Calculated properties

## gallium phosphide
PBE+rVV10L results
Hill shear modulus: 51.15 GPa
VRH Young's modulus: 126.4 GPa
C11: 127.3 GPa
C12: 55.61 GPa
C44: 64.91 GPa
experimental value: shear modulus = 56.5 GPa, Young's modulus = 139 GPa (polycrystal, 298 K), C11 = 141.2 GPa (zincblende, single crystal, 300 K, n-type, 1-8e16 cm-3), C12 = 63 GPa (zincblende), C44 = 70.47 GPa (zincblende, single crystal, 300 K, n-type, 1-8e16 cm-3)

## sulvanite-type copper niobium sulfide
r²SCAN results
Hill shear modulus: 26.28 GPa
VRH Young's modulus: 65.34 GPa
C11: 98.36 GPa
C12: 14.40 GPa
C44: 19.03 GPa

## Ga4AlSb5 (I-4)
PET-OMat-S (machine-learned potential) results
Hill shear modulus: 30.06 GPa
VRH Young's modulus: 74.25 GPa
C11: 80.96 GPa
C12: 26.47 GPa
C13: 32.56 GPa
C33: 75.09 GPa

## TiCuAl2 (No. 160)
PET-OMat-S (machine-learned potential) results
Hill shear modulus: 37.83 GPa
VRH Young's modulus: 100.9 GPa
C11: 140.5 GPa
C12: 98.50 GPa
C13: 48.01 GPa
C33: 246.2 GPa

## Sc2Ag5Al (No. 166)
PET-OMat-S (machine-learned potential) results
Hill shear modulus: 18.91 GPa
VRH Young's modulus: 52.98 GPa
C11: 139.0 GPa
C12: 70.75 GPa
C13: 56.72 GPa
C33: 152.2 GPa

## KLaHf2O6 (P4/mmm)
GGA-PBEsol results
Hill shear modulus: 97.47 GPa
VRH Young's modulus: 247.6 GPa
C11: 345.7 GPa
C12: 71.22 GPa
C13: 101.3 GPa

## HfCoSi (F-43m)
SevenNet-l3i5 (machine-learned potential) results
Hill shear modulus: 52.79 GPa
VRH Young's modulus: 139.7 GPa
C11: 208.7 GPa
C12: 93.29 GPa
C44: 49.75 GPa

## CdHgSTe (No. 25)
GGA-PBE results
remark: doubtful
Hill shear modulus: 13.78 GPa
VRH Young's modulus: 37.29 GPa
Poisson's ratio (Voigt–Reuss–Hill average): 0.353
longitudinal wave speed c_L in a polycrystal: 3.107 km/s
transverse elastic wave velocity in the polycrystal: 1.480 km/s
elastic Debye temperature θ_D: 157.5 K

## WTiO4 (Cmmm)
MACE-MPA-0 (machine-learned potential) results
remark: doubtful: it relaxed to a cell whose proportions differ from the given one's by over 8%
Hill shear modulus: 70.41 GPa
VRH Young's modulus: 188.0 GPa
Poisson's ratio (Voigt–Reuss–Hill average): 0.335
longitudinal wave speed c_L in a polycrystal: 6.333 km/s
transverse elastic wave velocity in the polycrystal: 3.154 km/s
elastic Debye temperature θ_D: 465.9 K

## SrNi5 (P6/mmm)
PET-OMat-S (machine-learned potential) results
Hill shear modulus: 55.41 GPa
VRH Young's modulus: 143.0 GPa
C11: 167.2 GPa
C12: 76.88 GPa
C13: 80.79 GPa
C33: 224.9 GPa

## SnPtS2Se2 (No. 10)
optB88-vdW results
Hill shear modulus: 24.37 GPa
VRH Young's modulus: 61.04 GPa
Poisson's ratio (Voigt–Reuss–Hill average): 0.253

## Ru3IrO8 (No. 65)
MACE-MPA-0 (machine-learned potential) results
Hill shear modulus: 79.18 GPa
VRH Young's modulus: 214.1 GPa
Poisson's ratio (Voigt–Reuss–Hill average): 0.352
longitudinal wave speed c_L in a polycrystal: 6.650 km/s
transverse elastic wave velocity in the polycrystal: 3.176 km/s
elastic Debye temperature θ_D: 478.3 K

## ZrSi5N8 (No. 82)
GFN1-xTB (tight binding) results
Hill shear modulus: 59.39 GPa
VRH Young's modulus: 161.7 GPa
C11: 249.5 GPa
C12: 183.8 GPa
C13: 160.9 GPa

## defect chalcopyrite zinc gallium selenide
PET-OMAD-S (machine-learned potential) results
Hill shear modulus: 26.90 GPa
VRH Young's modulus: 66.16 GPa
C11: 60.53 GPa
C12: 27.43 GPa
C13: 30.63 GPa
C33: 69.85 GPa

## CoAuNi2Si4 (No. 6)
SevenNet-l3i5 (machine-learned potential) results
Hill shear modulus: 36.71 GPa
VRH Young's modulus: 102.5 GPa
Poisson's ratio (Voigt–Reuss–Hill average): 0.396
longitudinal wave speed c_L in a polycrystal: 5.315 km/s
transverse elastic wave velocity in the polycrystal: 2.204 km/s
elastic Debye temperature θ_D: 313.1 K

## HfSnSi2O8 (No. 71)
SevenNet-0 (machine-learned potential) results
Hill shear modulus: 124.6 GPa
VRH Young's modulus: 319.6 GPa

## β-indium monoselenide
PBE+D3(BJ) results
Hill shear modulus: 13.82 GPa
VRH Young's modulus: 35.32 GPa
C11: 61.86 GPa
C12: 20.70 GPa
C13: 11.90 GPa

## rock-salt lead selenide (No. 225)
r²SCAN results
Hill shear modulus: 30.52 GPa
VRH Young's modulus: 76.99 GPa
C11: 134.0 GPa
C12: 13.60 GPa
C44: 18.66 GPa
experimental value: shear modulus = 25.4 GPa, Young's modulus = 66.9 GPa (clausthalite), C11 = 117.8 GPa (cubic, single crystal, 298 K), C12 = 19.7 GPa (rock salt, 77.4 K), C44 = 15.91 GPa (298 K)

## CdHgSSe (No. 156)
GGA-PBEsol results
remark: doubtful
Hill shear modulus: 14.64 GPa
VRH Young's modulus: 40.36 GPa
C11: 76.10 GPa
C12: 48.90 GPa
C13: 39.86 GPa
C33: 88.55 GPa

## Sc2GaAlO6 (No. 146)
MACE-MPA-0 (machine-learned potential) results
Hill shear modulus: 87.39 GPa
VRH Young's modulus: 224.7 GPa
C11: 336.1 GPa
C12: 156.0 GPa
C13: 97.03 GPa
C33: 240.9 GPa

## SrCaV2O6 (P4/mmm)
SevenNet-0 (machine-learned potential) results
Hill shear modulus: 51.60 GPa
VRH Young's modulus: 138.5 GPa
C11: 178.8 GPa
C12: 113.3 GPa
C13: 128.3 GPa
C33: 245.7 GPa

## cesium sodium yttrium chloride (No. 225), on the lattice of Cs2NaLaCl6
GGA-PBEsol results
Hill shear modulus: 8.33 GPa
VRH Young's modulus: 20.68 GPa
C11: 26.91 GPa
C12: 6.58 GPa
C44: 7.28 GPa

## PbSnS2 (No. 123), on the lattice of PbSnSe2
DFT-LDA results
remark: doubtful
Hill shear modulus: 30.63 GPa
VRH Young's modulus: 73.74 GPa
C11: 79.94 GPa
C12: 32.87 GPa
C13: 11.26 GPa
C33: 102.8 GPa

## Th2Zn (No. 140)
GGA-PBEsol results
Hill shear modulus: 33.29 GPa
VRH Young's modulus: 87.11 GPa
C11: 109.4 GPa
C12: 56.85 GPa
C13: 60.35 GPa
C33: 107.3 GPa